Computed values

Formula	Space group	System	Theory	Remark	ΔEf [eV per atom]
TaMo2S6	Cm	two-dimensional crystal, 1 layer	HSE06+D3(BJ)	doubtful: it includes the strain energy of another functional's geometry	-0.98